DFT results

Task: estimate the Boltzmann equation in r2SCAN result for Hg2GeS4 [I-42m].
Answer: fraction of the phonon thermal conductivity carried by interband tunneling at 300 K (r2SCAN BTE) 16.11 %, κ_L,max/κ_L,min at 300 K (r2SCAN, BTE) 1.10, lattice thermal conductivity along the least conductive direction at 300 K (BTE, r2SCAN) 0.60 W m-1 K-1, r2SCAN Boltzmann-equation mean phonon linewidth relative to frequency at 300 K 5.60 % and κ_l,avg at T = 300 K (r²SCAN) 0.625 W m-1 K-1

Task: estimate the Boltzmann equation in r2SCAN result for ilmenite-type calcium tin oxide.
Answer: fraction of the phonon thermal conductivity carried by interband tunneling at 300 K (r2SCAN BTE) 2.30 %, κ_L,max/κ_L,min at 300 K (r2SCAN, BTE) 1.45, lowest directional κ_L at 300 K (r2SCAN) 9.50 W m-1 K-1, r2SCAN Boltzmann-equation mean phonon linewidth relative to frequency at 300 K 1.48 % and Tr(κ_L)/3 at 300 K from DFT (r2SCAN) and the Boltzmann transport equation 12.39 W m-1 K-1
When CaSnO3 (Pnma) is measured, the thermal conductivity is 0.0327 W/(cm K), or 3.27 W/(m K) (ceramic, 318.7 K, sample density 5.08 g/cm3, water absorption 0.57%, longitudinal heat flow).

Q: What does Boltzmann equation in r2SCAN give for AgMg2GaTe4 [I-42m, #121]?
A: The fraction of the phonon thermal conductivity carried by interband tunneling at 300 K (r2SCAN BTE) is 2.73 %, the κ_L,max/κ_L,min at 300 K (r2SCAN, BTE) is 1.01, the lattice thermal conductivity along the least conductive direction at 300 K (BTE, r2SCAN) is 2.70 W m-1 K-1, the r2SCAN Boltzmann-equation mean phonon linewidth relative to frequency at 300 K is 1.55 % and the Tr(κ_L)/3 at 300 K from DFT (r2SCAN) and the Boltzmann transport equation is 2.71 W m-1 K-1.

Q: What does Boltzmann equation in r2SCAN give for MgZnSi2P4 [I-4, #82]?
A: The fraction of the phonon thermal conductivity carried by interband tunneling at 300 K (r2SCAN BTE) is 0.57 %, the ratio of the largest to the smallest principal lattice thermal conductivity at 300 K calculated with r2SCAN is 1.01, the lowest directional κ_L at 300 K (r2SCAN) is 19.32 W m-1 K-1, the mean relative phonon linewidth at 300 K (r2SCAN) is 0.7 % and the Tr(κ_L)/3 at 300 K from DFT (r2SCAN) and the Boltzmann transport equation is 19.39 W m-1 K-1.

Task: estimate the Boltzmann equation in r2SCAN result for CdGa4O7 [C2/c].
Answer: fraction of the phonon thermal conductivity carried by interband tunneling at 300 K (r2SCAN BTE) 8.45 %, κ_L,max/κ_L,min at 300 K (r2SCAN, BTE) 1.65, lattice thermal conductivity along the least conductive direction at 300 K (BTE, r2SCAN) 4.26 W m-1 K-1, r2SCAN Boltzmann-equation mean phonon linewidth relative to frequency at 300 K 1.46 % and κ_l,avg at T = 300 K (r²SCAN) 5.34 W m-1 K-1

Q: What does Boltzmann equation in r2SCAN+rVV10 give for CuInSeS [I2_12_12_1, #24]?
A: The fraction of the phonon thermal conductivity carried by interband tunneling at 300 K (r2SCAN BTE) is 1.55 %, the κ_L,max/κ_L,min at 300 K (r2SCAN, BTE) is 1.09, the lattice thermal conductivity along the least conductive direction at 300 K (BTE, r2SCAN) is 6.46 W m-1 K-1, the r2SCAN+vdW average phonon linewidth-to-frequency ratio at 300 K is 2.9 % and the Tr(κ_L)/3 at 300 K from DFT (r2SCAN) and the Boltzmann transport equation is 6.78 W m-1 K-1.

Task: estimate the Boltzmann equation in r2SCAN result for MgSn2O5 [Cmcm, #63].
Answer: fraction of the phonon thermal conductivity carried by interband tunneling at 300 K (r2SCAN BTE) 3.15 %, κ_L,max/κ_L,min at 300 K (r2SCAN, BTE) 1.17, lowest directional κ_L at 300 K (r2SCAN) 10.0 W m-1 K-1, r2SCAN Boltzmann-equation mean phonon linewidth relative to frequency at 300 K 2.27 % and Tr(κ_L)/3 at 300 K from DFT (r2SCAN) and the Boltzmann transport equation 11.07 W m-1 K-1

Task: estimate the Boltzmann equation in r2SCAN result for Cu2Al2TeSe3 [C2, #5].
Answer: fraction of the phonon thermal conductivity carried by interband tunneling at 300 K (r2SCAN BTE) 1.62 %, κ_L,max/κ_L,min at 300 K (r2SCAN, BTE) 1.12, lattice thermal conductivity along the least conductive direction at 300 K (BTE, r2SCAN) 5.44 W m-1 K-1, r2SCAN Boltzmann-equation mean phonon linewidth relative to frequency at 300 K 1.80 % and Tr(κ_L)/3 at 300 K from DFT (r2SCAN) and the Boltzmann transport equation 5.75 W m-1 K-1

Q: What does Boltzmann equation in r2SCAN+rVV10 give for cadmium germanium phosphide chalcopyrite?
A: The fraction of the phonon thermal conductivity carried by interband tunneling at 300 K (r2SCAN BTE) is 0.99 %, the κ_L,max/κ_L,min at 300 K (r2SCAN, BTE) is 1.05, the lattice thermal conductivity along the least conductive direction at 300 K (BTE, r2SCAN) is 13.61 W m-1 K-1, the r2SCAN Boltzmann-equation mean phonon linewidth relative to frequency at 300 K is 0.67 % and the Tr(κ_L)/3 at 300 K from DFT (r2SCAN) and the Boltzmann transport equation is 14.03 W m-1 K-1.
When it is measured, the thermal conductivity is 11 W/(m K) (chalcopyrite, 300 K).

Q: What does Boltzmann equation in r2SCAN give for PrAlO3 [R-3c]?
A: The fraction of the phonon thermal conductivity carried by interband tunneling at 300 K (r2SCAN BTE) is 7.37 %, the ratio of the largest to the smallest principal lattice thermal conductivity at 300 K calculated with r2SCAN is 1.43, the lowest directional κ_L at 300 K (r2SCAN) is 7.31 W m-1 K-1, the mean relative phonon linewidth at 300 K (r2SCAN) is 2.2 % and the Tr(κ_L)/3 at 300 K from DFT (r2SCAN) and the Boltzmann transport equation is 8.35 W m-1 K-1.

Task: estimate the Boltzmann equation in r2SCAN result for monocalcium aluminate [P2_1/m, #11].
Answer: fraction of the phonon thermal conductivity carried by interband tunneling at 300 K (r2SCAN BTE) 3.25 %, κ_L,max/κ_L,min at 300 K (r2SCAN, BTE) 1.78, lowest directional κ_L at 300 K (r2SCAN) 12.1 W m-1 K-1, r2SCAN Boltzmann-equation mean phonon linewidth relative to frequency at 300 K 1.06 % and Tr(κ_L)/3 at 300 K from DFT (r2SCAN) and the Boltzmann transport equation 16.67 W m-1 K-1

Task: estimate the Boltzmann equation in r2SCAN result for HfSi2O6 [C2/c, #15].
Answer: fraction of the phonon thermal conductivity carried by interband tunneling at 300 K (r2SCAN BTE) 3.00 %, ratio of the largest to the smallest principal lattice thermal conductivity at 300 K calculated with r2SCAN 1.54, lowest directional κ_L at 300 K (r2SCAN) 8.86 W m-1 K-1, mean relative phonon linewidth at 300 K (r2SCAN) 1.1 % and Tr(κ_L)/3 at 300 K from DFT (r2SCAN) and the Boltzmann transport equation 10.75 W m-1 K-1

Task: estimate the Boltzmann equation in r2SCAN result for AgZn2GaSe4 [I-42m, #121].
Answer: fraction of the phonon thermal conductivity carried by interband tunneling at 300 K (r2SCAN BTE) 3.87 %, ratio of the largest to the smallest principal lattice thermal conductivity at 300 K calculated with r2SCAN 1.06, lowest directional κ_L at 300 K (r2SCAN) 3.01 W m-1 K-1, mean relative phonon linewidth at 300 K (r2SCAN) 2.1 % and Tr(κ_L)/3 at 300 K from DFT (r2SCAN) and the Boltzmann transport equation 3.14 W m-1 K-1

Task: estimate the Boltzmann equation in r2SCAN+rVV10 result for Ag2Al2Te3Se [C2, #5].
Answer: fraction of the phonon thermal conductivity carried by interband tunneling at 300 K (r2SCAN BTE) 8.31 %, κ_L,max/κ_L,min at 300 K (r2SCAN, BTE) 1.25, lattice thermal conductivity along the least conductive direction at 300 K (BTE, r2SCAN) 0.98 W m-1 K-1, r2SCAN Boltzmann-equation mean phonon linewidth relative to frequency at 300 K 3.57 % and Tr(κ_L)/3 at 300 K from DFT (r2SCAN) and the Boltzmann transport equation 1.11 W m-1 K-1

Task: estimate the Boltzmann equation in r2SCAN+D4 result for tungsten sulfoselenide [P-3m1, #164].
Answer: fraction of the phonon thermal conductivity carried by interband tunneling at 300 K (r2SCAN BTE) 0.00 %, Tr(κ_L)/3 at 300 K from DFT (r2SCAN) and the Boltzmann transport equation 55.06 W m-1 K-1, r2SCAN+vdW average phonon linewidth-to-frequency ratio at 300 K 0.2 %, smallest principal value of the lattice thermal conductivity tensor at 300 K from r²SCAN with van der Waals interactions 1.86 W m-1 K-1 and κ_L,max/κ_L,min at 300 K (r2SCAN, BTE) 43.88

Task: estimate the Boltzmann equation in r2SCAN result for Ba3Cr2S6 [R-3c].
Answer: fraction of the phonon thermal conductivity carried by interband tunneling at 300 K (r2SCAN BTE) 11.06 % and mean relative phonon linewidth at 300 K (r2SCAN) 2.2 %

Q: What does Boltzmann equation in r2SCAN give for Sr2YNbO6 [P21/c]?
A: The fraction of the phonon thermal conductivity carried by interband tunneling at 300 K (r2SCAN BTE) is 18.00 %, the κ_L,max/κ_L,min at 300 K (r2SCAN, BTE) is 1.11, the lattice thermal conductivity along the least conductive direction at 300 K (BTE, r2SCAN) is 2.72 W m-1 K-1, the r2SCAN Boltzmann-equation mean phonon linewidth relative to frequency at 300 K is 3.40 % and the κ_l,avg at T = 300 K (r²SCAN) is 2.84 W m-1 K-1.

Q: What does Boltzmann equation in r2SCAN give for BaSr2Y6O12 [P-6, #174]?
A: The fraction of the phonon thermal conductivity carried by interband tunneling at 300 K (r2SCAN BTE) is 19.15 %, the r2SCAN Boltzmann-equation mean phonon linewidth relative to frequency at 300 K is 3.49 % and the κ_l,avg at T = 300 K (r²SCAN) is 2.97 W m-1 K-1.

Task: estimate the Boltzmann equation in r2SCAN+rVV10 result for Cd2GeSiAs4 [I-4].
Answer: fraction of the phonon thermal conductivity carried by interband tunneling at 300 K (r2SCAN BTE) 1.11 %, κ_L,max/κ_L,min at 300 K (r2SCAN, BTE) 1.12, lattice thermal conductivity along the least conductive direction at 300 K (BTE, r2SCAN) 6.37 W m-1 K-1, r2SCAN Boltzmann-equation mean phonon linewidth relative to frequency at 300 K 1.18 % and Tr(κ_L)/3 at 300 K from DFT (r2SCAN) and the Boltzmann transport equation 6.86 W m-1 K-1

Q: What does Boltzmann equation in r2SCAN give for GaAl3As4 [P-43m, #215]?
A: The fraction of the phonon thermal conductivity carried by interband tunneling at 300 K (r2SCAN BTE) is 1.00 %, the κ_L,max/κ_L,min at 300 K (r2SCAN, BTE) is 1.00, the lattice thermal conductivity along the least conductive direction at 300 K (BTE, r2SCAN) is 48.48 W m-1 K-1, the r2SCAN Boltzmann-equation mean phonon linewidth relative to frequency at 300 K is 0.30 % and the Tr(κ_L)/3 at 300 K from DFT (r2SCAN) and the Boltzmann transport equation is 48.48 W m-1 K-1.

Q: What does Boltzmann equation in r2SCAN give for Cd2ZnO3 [Imm2]?
A: The fraction of the phonon thermal conductivity carried by interband tunneling at 300 K (r2SCAN BTE) is 1.53 %, the κ_L,max/κ_L,min at 300 K (r2SCAN, BTE) is 1.36, the lattice thermal conductivity along the least conductive direction at 300 K (BTE, r2SCAN) is 9.03 W m-1 K-1, the r2SCAN Boltzmann-equation mean phonon linewidth relative to frequency at 300 K is 1.26 % and the κ_l,avg at T = 300 K (r²SCAN) is 10.4 W m-1 K-1.

Task: estimate the Boltzmann equation in r2SCAN result for La3NbO7 [Pnma, #62].
Answer: fraction of the phonon thermal conductivity carried by interband tunneling at 300 K (r2SCAN BTE) 36.67 %, ratio of the largest to the smallest principal lattice thermal conductivity at 300 K calculated with r2SCAN 1.54, lowest directional κ_L at 300 K (r2SCAN) 1.48 W m-1 K-1, mean relative phonon linewidth at 300 K (r2SCAN) 5.6 % and Tr(κ_L)/3 at 300 K from DFT (r2SCAN) and the Boltzmann transport equation 1.82 W m-1 K-1

Task: estimate the Boltzmann equation in r2SCAN+rVV10 result for InGa2Sb3 [Cc, #9].
Answer: fraction of the phonon thermal conductivity carried by interband tunneling at 300 K (r2SCAN BTE) 0.87 %, κ_L,max/κ_L,min at 300 K (r2SCAN, BTE) 1.09, lattice thermal conductivity along the least conductive direction at 300 K (BTE, r2SCAN) 12.90 W m-1 K-1, r2SCAN Boltzmann-equation mean phonon linewidth relative to frequency at 300 K 0.65 % and direction-averaged lattice thermal conductivity κ_L at 300 K from dispersion-corrected r2SCAN 13.5 W m-1 K-1

Task: estimate the Boltzmann equation in r2SCAN result for Ba2HfO4 [I4/mmm, #139].
Answer: fraction of the phonon thermal conductivity carried by interband tunneling at 300 K (r2SCAN BTE) 6.35 %, ratio of the largest to the smallest principal lattice thermal conductivity at 300 K calculated with r2SCAN 1.41, lowest directional κ_L at 300 K (r2SCAN) 3.56 W m-1 K-1, mean relative phonon linewidth at 300 K (r2SCAN) 3.1 % and Tr(κ_L)/3 at 300 K from DFT (r2SCAN) and the Boltzmann transport equation 4.52 W m-1 K-1

Q: What does Boltzmann equation in r2SCAN give for BeCdSn2P4 [I-4, #82]?
A: The fraction of the phonon thermal conductivity carried by interband tunneling at 300 K (r2SCAN BTE) is 0.28 %, the ratio of the largest to the smallest principal lattice thermal conductivity at 300 K calculated with r2SCAN is 1.08, the lowest directional κ_L at 300 K (r2SCAN) is 17.21 W m-1 K-1, the mean relative phonon linewidth at 300 K (r2SCAN) is 0.5 % and the Tr(κ_L)/3 at 300 K from DFT (r2SCAN) and the Boltzmann transport equation is 18.16 W m-1 K-1.

Task: estimate the Boltzmann equation in r2SCAN result for NaLuO2 [R-3m].
Answer: fraction of the phonon thermal conductivity carried by interband tunneling at 300 K (r2SCAN BTE) 1.54 %, κ_L,max/κ_L,min at 300 K (r2SCAN, BTE) 2.74, lattice thermal conductivity along the least conductive direction at 300 K (BTE, r2SCAN) 5.05 W m-1 K-1, r2SCAN Boltzmann-equation mean phonon linewidth relative to frequency at 300 K 2.40 % and κ_l,avg at T = 300 K (r²SCAN) 10.9 W m-1 K-1

Task: estimate the Boltzmann equation in r2SCAN result for CaWO4 [I41/a].
Answer: fraction of the phonon thermal conductivity carried by interband tunneling at 300 K (r2SCAN BTE) 12.74 %, κ_L,max/κ_L,min at 300 K (r2SCAN, BTE) 1.10, lowest directional κ_L at 300 K (r2SCAN) 2.65 W m-1 K-1, r2SCAN Boltzmann-equation mean phonon linewidth relative to frequency at 300 K 2.76 % and Tr(κ_L)/3 at 300 K from DFT (r2SCAN) and the Boltzmann transport equation 2.84 W m-1 K-1
In the lab, it shows a thermal conductivity of 4.6 W/(m K) (single crystal).

Q: What does Boltzmann equation in r2SCAN give for Sr3Zr2O7 [Cmc2_1, #36]?
A: The fraction of the phonon thermal conductivity carried by interband tunneling at 300 K (r2SCAN BTE) is 28.29 %, the κ_L,max/κ_L,min at 300 K (r2SCAN, BTE) is 1.13, the lattice thermal conductivity along the least conductive direction at 300 K (BTE, r2SCAN) is 2.12 W m-1 K-1, the r2SCAN Boltzmann-equation mean phonon linewidth relative to frequency at 300 K is 4.12 %, the Tr(κ_L)/3 at 300 K from DFT (r2SCAN) and the Boltzmann transport equation is 2.28 W m-1 K-1 and the mean phonon thermal conductivity κ_ph at 300 K and 20 nm grain size calculated with the r2SCAN functional is 1.46 W m-1 K-1.

Task: estimate the Boltzmann equation in r2SCAN result for Sm2Pt2O7 pyrochlore.
Answer: fraction of the phonon thermal conductivity carried by interband tunneling at 300 K (r2SCAN BTE) 2.47 %, κ_L,max/κ_L,min at 300 K (r2SCAN, BTE) 1.00, lattice thermal conductivity along the least conductive direction at 300 K (BTE, r2SCAN) 16.30 W m-1 K-1, mean relative phonon linewidth at 300 K (r2SCAN) 1.4 % and κ_l,avg at T = 300 K (r²SCAN) 16.3 W m-1 K-1

Task: estimate the Boltzmann equation in r2SCAN result for Sr3AsP2 [P-62m, #189].
Answer: fraction of the phonon thermal conductivity carried by interband tunneling at 300 K (r2SCAN BTE) 4.58 %, κ_L,max/κ_L,min at 300 K (r2SCAN, BTE) 1.04, lattice thermal conductivity along the least conductive direction at 300 K (BTE, r2SCAN) 3.64 W m-1 K-1, r2SCAN Boltzmann-equation mean phonon linewidth relative to frequency at 300 K 1.49 % and Tr(κ_L)/3 at 300 K from DFT (r2SCAN) and the Boltzmann transport equation 3.69 W m-1 K-1

Task: estimate the Boltzmann equation in r2SCAN result for wurtzite-stannite Cu2MgSiS4.
Answer: fraction of the phonon thermal conductivity carried by interband tunneling at 300 K (r2SCAN BTE) 3.72 %, κ_L,max/κ_L,min at 300 K (r2SCAN, BTE) 1.28, lowest directional κ_L at 300 K (r2SCAN) 4.15 W m-1 K-1, r2SCAN Boltzmann-equation mean phonon linewidth relative to frequency at 300 K 2.71 % and Tr(κ_L)/3 at 300 K from DFT (r2SCAN) and the Boltzmann transport equation 4.80 W m-1 K-1

Task: estimate the Boltzmann equation in r2SCAN+rVV10 result for La3AlTe6 [Cmc2_1, #36].
Answer: fraction of the phonon thermal conductivity carried by interband tunneling at 300 K (r2SCAN BTE) 7.62 %, κ_L,max/κ_L,min at 300 K (r2SCAN, BTE) 1.22, lattice thermal conductivity along the least conductive direction at 300 K (BTE, r2SCAN) 1.36 W m-1 K-1, r2SCAN Boltzmann-equation mean phonon linewidth relative to frequency at 300 K 1.23 % and Tr(κ_L)/3 at 300 K from DFT (r2SCAN) and the Boltzmann transport equation 1.52 W m-1 K-1